Simulation summary

Q: What does HISS+SOC give for the (010) surface of Rb4Au2O (C2/m) (10.8 Å film) (remark: doubtful: it includes the strain energy of another functional's geometry)?
A: The surface formation energy is 0.18 J/m².

Task: estimate the LAK result for Sn2CaRb2Se4 (C2/m) (remark: doubtful: it includes the strain energy of another functional's geometry).
Answer: enthalpy of formation -1.16 eV atom⁻¹

Task: estimate the SevenNet-0 (machine-learned potential) result for RhSr2BaO5 (100) (Immm) (3.8 Å film).
Answer: surface formation energy 0.58 J/m²

Q: What does DFT-r2SCAN give for Ga2Y4N (001) (I4/mmm) (22.3 Å film)?
A: The near-Fermi-level density of states (DOS, window half-width ≈ 0.2 eV) is 0.470 states/eV per atom.

Task: estimate the DFT-r2SCAN result for a neutral Co-on-Al antisite (CoAl) in Al3CuCoRhHf3 (P-6) (27-atom cell).
Answer: mean outward displacement of first-shell atoms from the defect site 0.050 angstrom and greatest distance moved by any host atom 0.125 angstrom

Task: estimate the DFT-HSE06 result for Al4Cu3 (11-20) (R3m) (6.8 Å film).
Answer: calculated band-gap energy 0.00 eV

Q: What does DFT-HSE06 give for a vanadium-for-Al substitution in CsCl-type AlPd (1 in 16) (remark: doubtful)?
A: The ΔE_sub is 1.06 eV.

Q: What does DFT-r2SCAN give for Sc substituting for Zr in ZrGe2O6 (C2/c) (1 in 4) (remark: doubtful: the cell may not be fully relaxed)?
A: The ΔE_sub is 2.95 eV.

Task: estimate the r2SCAN+D3(BJ)-ATM result for a neutral Al vacancy (site 2 of 3) in Ti2Cu3Al3 (Pmmm) (32-atom cell, from the pure elements).
Answer: defect formation enthalpy ΔHf 2.56 eV

Q: What does DFT-HSE06 give for a Cu-for-Mn substitution (CuMn) in B2 PdMn (Pm-3m) (1 in 16)?
A: The near-Fermi-level density of states (DOS, window half-width ≈ 0.4 eV) is 0.360 states/eV per atom, the spin polarization near the Fermi level is -1.82 %, the net spin magnetization integrated over the cell is 4.679 μB and the highest spin magnetic moment among all atomic sites is 4.528 μB.

Q: What does DFT-r2SCAN give for the (001) surface of Mo2IrNiGe2 (P-4m2) (12.6 Å film)?
A: The near-Fermi-level density of states (DOS, window half-width ≈ 0.2 eV) is 0.638 states/eV per atom, the spin polarization near the Fermi level is 4.10 % and the highest spin magnetic moment among all atomic sites is 0.921 μB.

Task: estimate the DFT-HSE06 result for K2RbH2F (110) (I4/mmm) (11.2 Å film).
Answer: conduction band minimum below the vacuum level 0.60 eV